crystal & space group & case & functional & remark & result \\
\hline
(1 0 0) In$_2$Ti surface & No. 65 & 8.5 Å thin film & r2SCAN+SOC & - & surface energy per unit area 1.01 J m⁻² \\
Sb$_{10}$Se$_3$ & No. 166 & neutral antimony-site vacancy ($\mathrm{V_{Sb}}$) (site 3 of 5), supercell of 52 atoms & r2SCAN+D3(BJ)-ATM & - & density of electronic states g(E) within roughly 0.4 eV on either side of the Fermi level 0.214 states/eV per atom \\
Sc$_{10}$Ge$_3$Te$_3$ & No. 189 & zirconium substituting for scandium ($\mathrm{Zr_{Sc}}$) (next to 3 Ge, 10 Sc and 2 Te), 1 out of 20 & HSE & - & density of electronic states g(E) within roughly 0.4 eV on either side of the Fermi level 0.567 states/eV per atom \\
Ti4SnTe8 & R-3m & Se substituting for Te (4-fold site), 1 in 16 & r²SCAN & - & unit-cell edge length a 7.658 Å; length of lattice vector c 22.70 Å; mean dopant–neighbour distance over the 4 closest atoms 2.656 Å; atomic volume change ΔΩ/Ω$_0$ -1.622 % \\
MnFe7 & I4/mmm & (100) surface, 3.9 Å film & HISS & doubtful & work function Φ 4.39 eV \\
AuTa$_4$C$_2$P & No. 187 & neutral antisite carbon on the gold sublattice ($\mathrm{C_{Au}}$), supercell size: 32 atoms, reference: pure elements & rSCAN & doubtful: it includes the strain energy of another functional's geometry & formation energy E$_f$ 3.10 eV \\
Pb2HgSnTeSe3 & Pm & - & HSE & doubtful: it includes the strain energy of another functional's geometry & mixing energy relative to Pb$_2$HgSnTe$_4$ and Pb$_2$HgSnSe$_4$ in the P2/m structure -10.31 meV per atom \\
(1 0 1) RuMo$_4$Nb$_5$ surface & No. 123 & 12.5 Å thin film & HSE & - & calculated electronic band gap 0.00 eV \\
(11$\bar{2}$0) InB$_2$P$_2$As surface & No. 156 & 5.2 Å thin film & r2SCAN+SOC & doubtful: it includes the strain energy of another functional's geometry & surface energy per unit area 0.60 J m⁻² \\
PbCdP$_2$ & No. 122 & - & LAK & - & formation enthalpy -0.01 eV per atom \\
Mo$_2$VCsO$_8$ & - & (10$\bar{1}$0)-oriented film, ~15 Å thick, outermost Mo replaced by Cr & r²SCAN & - & density of electronic states g(E) within roughly 0.2 eV on either side of the Fermi level 0.127 states/eV per atom; spin polarisation in the vicinity of the Fermi level 100 %; largest atomic spin magnetic moment 1.471 μB \\
Y2AgCu4Ga3 & P-4m2 & neutral Ga-on-Y antisite, 30-atom cell, from the pure elements & HSE & doubtful: it includes the strain energy of another functional's geometry & formation energy E$_f$ 3.12 eV \\